Computed values

With TM, we obtain for MnFe$_{7}$ (space group Fm$\bar{3}$m, No. 225) a formation energy of 0.22 eV per atom.

With HSE06 hybrid DFT, we obtain for Ti$_{6}$CN$_{5}$ (space group P$\bar{6}$m2, No. 187) a formation energy of -1.30 eV per atom.

With GGA-PBEsol, we obtain for ordered TiAuIn$_{1.5}$Ga$_{0.5}$ (space group Fmmm, No. 69) a formation energy of -0.30 eV per atom.

Calculations on ordered Mg$_{0.5}$Cd$_{0.5}$S$_{0.25}$Te$_{0.75}$ (space group Cm, No. 8) with HSE06 hybrid DFT yield a formation energy of -0.86 eV per atom.

With r2SCAN meta-GGA, we obtain for SrYNO (space group P4/mmm, No. 123) a formation energy of -2.36 eV per atom.

Calculations on ZnIn$_{2}$SiO$_{6}$ (space group R3, No. 146) with MACE-MPA-0+D3(BJ) (machine-learned potential) yield a formation energy of -2.04 eV per atom.

With HSE06 hybrid DFT, we obtain for ZrTi$_{2}$N$_{3}$ (space group P4/mmm, No. 123) (remark: doubtful: it includes the strain energy of another functional's geometry) a formation energy of -1.77 eV per atom.

Calculations on diyttrium carbide (Y$_{2}$C) (space group P$\bar{3}$m1, No. 164) with AM05 (remark: doubtful: it includes the strain energy of another functional's geometry) yield a formation energy of -0.27 eV per atom.

With PET-OMat-S+D3(BJ) (machine-learned potential), we obtain for YAl$_{2}$N$_{3}$ (space group Imm2, No. 44) a formation energy of -1.46 eV per atom.

Calculations on Al$_{3}$NPAs (space group Imm2, No. 44) with DFT-LDA yield a formation energy of -0.66 eV per atom.

With r2SCAN-L, we obtain for Ca$_{3}$Ni$_{2}$O$_{5}$ (space group Immm, No. 71) (remark: doubtful: it includes the strain energy of another functional's geometry) a formation energy of -2.30 eV per atom.

With DFT-LDA, we obtain for MnAl5 (space group P-62m) a formation energy of -0.13 eV per atom.